Computed values

Crystal; Space group; System; Method; Remark; Result
trigonal ordered In0.5Ga0.5P0.5Sb0.5; P3m1, no. 156; substitutional Sn impurity at the Ga site (SnGa) (next to 4 P), 12.5% Sn; GGA-PBE; doubtful: the moment doesn't fit the electron count, so bands are partly filled on this k-mesh; "net spin magnetization integrated over the cell 0.534 Bohr magnetons; largest local magnetic moment (spin contribution) 0.088 Bohr magnetons"
trigonal ordered MoS0.5Se0.5Te; P3m1, no. 156; substitutional Fe impurity at the Mo site (FeMo) (next to 6 Te), 1 in 8; LAK; -; "net spin magnetization integrated over the cell 2 Bohr magnetons; largest local magnetic moment (spin contribution) 2.746 Bohr magnetons"
cubic zinc hexafluorozirconate; -; substitutional O impurity at the F site (OF), 16.7% O; revPBE; -; "net spin magnetization integrated over the cell 1 Bohr magnetons; largest local magnetic moment (spin contribution) 0.665 Bohr magnetons"
cubic strontium titanate; -; neutral Ti on the Sr site (TiSr), 35-atom cell; GGA-PBEsol; doubtful: the moment doesn't fit the electron count, so bands are partly filled on this k-mesh; "net spin magnetization integrated over the cell 1.778 Bohr magnetons; largest local magnetic moment (spin contribution) 1.424 Bohr magnetons"
tetragonal ordered Sn0.5Si0.5O2; I-4, no. 82; substitutional F impurity at the O site (FO), 12.5% F; SCAN; -; "net spin magnetization integrated over the cell 1 Bohr magnetons; largest local magnetic moment (spin contribution) 0.456 Bohr magnetons"
InAlO3; P63/mmc; neutral Al vacancy, 30-atom cell; LDA; -; "net spin magnetization integrated over the cell 3 Bohr magnetons; largest local magnetic moment (spin contribution) 0.499 Bohr magnetons"
CoNiAl3; R3m; Zn substituting for Ni, 25% Zn; GGA-PBEsol; doubtful; net spin magnetization integrated over the cell 3.834 Bohr magnetons
BaSrMgTeO6; F-43m; N substituting for O, 16.7% N; GGA-PBEsol; -; net spin magnetization integrated over the cell 1 Bohr magnetons
hexagonal gallium selenide (GaSe); P-6m2, no. 187; substitutional Ge impurity at the Ga site (GeGa) (site 1 of 2), 1 in 16; r²SCAN+D3(BJ); doubtful: the moment doesn't fit the electron count, so bands are partly filled on this k-mesh; "net spin magnetization integrated over the cell 0.566 Bohr magnetons; largest local magnetic moment (spin contribution) 0.077 Bohr magnetons"
monoclinic ordered Ga0.8Al0.2As; Cm, no. 8; substitutional Fe impurity at the Ga site (FeGa) (site 2 of 4), 1 in 12; r²SCAN; -; "net spin magnetization integrated over the cell 5 Bohr magnetons; largest local magnetic moment (spin contribution) 3.591 Bohr magnetons"
Si3H; -; neutral vacant Si site (VSi) (site 3 of 3) in a sheet, 32-atom cell; r²SCAN; doubtful; "net spin magnetization integrated over the cell 0.197 Bohr magnetons; largest local magnetic moment (spin contribution) 0.014 Bohr magnetons"
orthorhombic K3TaNb2O9; Amm2, no. 38; neutral H interstitial (H_i), 30-atom cell; HSE06; doubtful; "net spin magnetization integrated over the cell 0.250 Bohr magnetons; largest local magnetic moment (spin contribution) 0.053 Bohr magnetons"
monoclinic ordered In0.4Al0.6Sb; Cm, no. 8; neutral Sb interstitial (Sb_i), 30-atom cell; GGA-PBE; doubtful; "net spin magnetization integrated over the cell 0.107 Bohr magnetons; largest local magnetic moment (spin contribution) 0.013 Bohr magnetons"
FeSbO4; Cmmm; neutral Sb vacancy, 24-atom cell; GGA-PBEsol; doubtful; "net spin magnetization integrated over the cell 0.002 Bohr magnetons; largest local magnetic moment (spin contribution) 2.527 Bohr magnetons"
tetragonal ordered HfGe0.5Si0.5O4; I-4, no. 82; substitutional Bi impurity at the Hf site (BiHf) (site 1 of 2), 1 in 4; GGA-PBE; doubtful; "net spin magnetization integrated over the cell 0.399 Bohr magnetons; largest local magnetic moment (spin contribution) 0.080 Bohr magnetons"
wurtzite silicon carbide; -; neutral vacant C site (VC), 36-atom cell; LDA; doubtful; net spin magnetization integrated over the cell 0.075 Bohr magnetons
orthorhombic silica (SiO2); Ima2, no. 46; neutral vacant Si site (VSi), 48-atom cell; r²SCAN; -; "net spin magnetization integrated over the cell 4 Bohr magnetons; largest local magnetic moment (spin contribution) 0.724 Bohr magnetons"
trigonal Si6CN7; P-3, no. 147; far pair; r²SCAN+D3(BJ); doubtful; net spin magnetization integrated over the cell 2 Bohr magnetons
rhombohedral ScAl3O6; R3, no. 146; substitutional Cd impurity at the Sc site (CdSc), 1 in 4; GGA-PBEsol; -; "net spin magnetization integrated over the cell 0.999 Bohr magnetons; largest local magnetic moment (spin contribution) 0.108 Bohr magnetons"
novgorodovaite (CaCH2O3Cl); -; neutral vacant Cl site (VCl), 32-atom cell; r²SCAN; -; "net spin magnetization integrated over the cell 1 Bohr magnetons; largest local magnetic moment (spin contribution) 0.118 Bohr magnetons"
trigonal Ga3Al3P2As4; P3m1, no. 156; substitutional Ti impurity at the Ga site (TiGa) (site 3 of 3), 1 in 9; WC; doubtful; net spin magnetization integrated over the cell 1 Bohr magnetons
tetragonal germanium dioxide; -; neutral vacant Ge site (VGe), 24-atom cell; r²SCAN; -; "net spin magnetization integrated over the cell 4 Bohr magnetons; largest local magnetic moment (spin contribution) 0.499 Bohr magnetons"
orthorhombic InAl2N3; Cmc2_1, no. 36; substitutional Hg impurity at the In site (HgIn), 1 in 6; GGA-PBEsol; -; "net spin magnetization integrated over the cell 1 Bohr magnetons; largest local magnetic moment (spin contribution) 0.147 Bohr magnetons"
rhombohedral ScBiAl2O6; R3, no. 146; neutral vacant Bi site (VBi), 40-atom cell; GGA-PBEsol; doubtful; "net spin magnetization integrated over the cell 0.334 Bohr magnetons; largest local magnetic moment (spin contribution) 0.021 Bohr magnetons"